Calculated properties

## ZrNbHf2Si4 (space group Pmmm)
LDA results
computed E_gap: 0.00 eV

## Sn2Si5C2Ge5 (space group R3m), +2% uniaxial strain along [0001], other dimensions held
GFN1-xTB (tight binding) results
electronic DOS in a window of about ±0.4 eV centered on the Fermi energy: 0.165 states/eV per atom

## Cd4HgS5 (space group P3m1), +1.6% uniaxial strain along [0001]
HSE06@PBE results
computed direct band gap: 1.424 eV

## RbCaHfNbO6 (space group F-43m)
HSE results
computed direct band gap: 3.873 eV

## GaAlAsSb (space group P3m1), +2% biaxial strain in the (0001) plane, other dimensions held
LDA results
average nearest-neighbor distance ⟨d_NN⟩: 2.512 Å
shortest Ga nearest-neighbour distance: 2.459 Å
maximum distance from Ga to its first-shell neighbors: 2.601 Å

## Cd2Hg2Se3Te (space group Pm)
GGA-PBEsol results
cell volume per atom: 30.0 Å^3/atom

## SiHfCN (space group Cm)
rev-vdW-DF2 results
remark: doubtful: it includes the strain energy of another functional's geometry
enthalpy of formation: -0.57 eV per atom

## Sr5Cl2Br8 (space group P4/n)
PET-OMAD-S (machine-learned potential) results
shear modulus (VRH average): 14.20 GPa
modulus of elasticity (Hill average): 36.57 GPa
elastic stiffness c11: 54.67 GPa
elastic stiffness c12: 23.05 GPa
elastic stiffness c13: 18.63 GPa
elastic stiffness c33: 35.64 GPa

## ZrTi2MoN4 (space group R3m)
PET-MAD-S 1.6 (machine-learned potential) results
minimum optical phonon frequency ω_min at the Γ point (imaginary modes negative): 93.25 cm-1

## pyrite-type palladium diarsenide
SevenNet-0 (machine-learned potential) results
polycrystalline longitudinal elastic wave velocity v_l: 4.148 km s⁻¹
v_t (polycrystal): 1.319 km s⁻¹
θ_D from elastic constants: 168.0 K

## GaAl4Sb5 (space group R3m)
GGA-PBEsol results
average electron effective mass: 0.07 m_e

## PbSi4 (space group I-4m2)
MACE-MPA-0 (machine-learned potential) results
cell volume per atom: 24.0 Å^3/atom